First-principles data

## one absorbed water molecule (undissociated or split into a hydroxyl pair) in an amorphous oxide with cation ratio In:Ga:Zn = 2:1:3, at a site beside a void where it rests at charge 0 as two hydroxyls, with O bonded to Zn at 2.16 Å, In at 2.19 Å, Zn at 2.29 Å, and O bonded to Zn at 2.02 Å, Zn at 2.16 Å, In at 2.16 Å, Fermi level at the conduction band minimum, against water vapour
hybrid DFT (HSE06) results
remark: a learned potential made the glass; not checked against measurements, and a related check on crystals missed; without dispersion; one site in one model
E^f (q = 0): -1.54 eV

## Mo((CH3)3CN)2(N(CH3)2) adsorbed on Mo/N-terminated β-Mo2N(001)
r²SCAN+rVV10//rev-vdW-DF2 results
remark: the same calculation in rev-vdW-DF2 missed its lab check; the program warned about an electronic state
formation energy referenced to solid Mo and gas-phase CH4, NH3 and H2: 4.76 eV

## AlHBr adsorbed on Mo(110)
rev-vdW-DF2 results
remark: this method missed its lab check; a bond is so stretched that an adsorbate may be little more than its pieces; some starts fell apart, so it may be short-lived
formation energy from bulk Al and gaseous HBr: -2.84 eV

## Cl_O in a-InGaZnO4, at an O site originally bonded to Zn at 1.97 Å, In at 2.06 Å, In at 2.20 Å, In at 2.21 Å, Fermi level at the conduction band minimum, against ½Cl2 and ½O2
DFT (r2SCAN) results
remark: a learned potential made the glass; not checked against measurements; one site in one model
E^f (q = +1): 1.66 eV
E^f (q = -1): 2.92 eV

## N occupying the oxygen site in amorphous 3:2:1 In-Ga-Zn oxide, at an O site originally bonded to Ga at 1.84 Å, In at 2.08 Å, In at 2.11 Å, Fermi level at the conduction band minimum, against ½N2 and ½O2
DD-PBE0 results
remark: a learned potential made the glass; not checked against measurements, and a related check on crystals missed; one site in one model
E^f (q = +1): 5.53 eV
E^f (q = -1): 4.07 eV

## CHCHCHCHCHC/Rh(111)
RPBE//rev-vdW-DF2 results
remark: the same calculation in rev-vdW-DF2 missed its lab check
E_form using CH4 gas and H2 gas as references: 7.50 eV

## an O vacancy near the interface of amorphous HfO2 on amorphous In3GaZn2O8, 6.4 Å into the amorphous In3GaZn2O8 from interface 1, at a site bonded to 1 Ga + 2 In + 1 Zn, Fermi level at the VBM of amorphous In3GaZn2O8, against O2 molecules
hybrid DFT (HSE06) results
remark: one site in one model; not converged with the cell's size; not checked against measurements
defect formation energy E_f for q = +1: 1.51 eV

## CH3C(CH3)OH/Cu(111)
rev-vdW-DF2 results
remark: this method missed its lab check
ΔEf (vs. CH4(g), H2O(g), H2(g)): 2.76 eV

## SiIOC(CH3)(CHC(CH3)(O)) adsorbed on Si-terminated MnP-type RhSi(011) (axes b < a < c)
r²SCAN+rVV10//rev-vdW-DF2 results
remark: the same calculation in rev-vdW-DF2 missed its lab check
formation energy relative to CH4(g), H2O(g), SiH4(g), HI(g) and H2(g): 1.42 eV

## SiH2N(CH3)2 adsorbate on (021)-oriented C49 TiSi2 terminated by its Si plane (lattice constants a < c < b)
optB88-vdW//rev-vdW-DF2 results
remark: the same calculation in rev-vdW-DF2 missed its lab check
E_f (vs. CH4(g), NH3(g), SiH4(g), H2(g)): 0.47 eV

## Cl_i in a-In-Zn-O (In:Zn = 1:3), at a site where it rests at charge -1 as a chloride ion, with Cl bonded to Zn at 2.51 Å, Zn at 2.53 Å, In at 2.71 Å, Zn at 2.75 Å, Fermi level at the conduction band minimum, against ½Cl2
HISS results
remark: a learned potential made the glass; not checked against measurements; one site in one model
E^f (q = -1): -0.98 eV

## F occupying the oxygen site in amorphous 10:1:1 In-Ga-Zn oxide, at an O site originally bonded to Zn at 1.97 Å, In at 2.13 Å, Ga at 2.15 Å, In at 2.21 Å, Fermi level at the conduction band minimum, against ½F2 and ½O2
DD-PBE0 results
remark: a learned potential made the glass; not checked against measurements; one site in one model
E^f (q = +1): -1.36 eV